r2SCAN gives orthorhombic CeGaPt (space group Pnma, orthorhombic) an atomic volume of 20.8 Å3/atom.